DFT results

Within r2SCAN+rVV10, Hf₀.₇₅Zr₀.₂₅O₂ (Pca2₁) doped with Si at 3.12% of the cation sublattice (stress-free, single Hf₂₃Zr₈SiO₆₄ special quasirandom structure, collective polarization reversal through the nonpolar tetragonal intermediate) (remark: the tetragonal structure is distorted) is found to have a volume per cation site (at the transition state) of 33.44 Å³ and a calculated band gap (at the transition state) of 4.59 eV.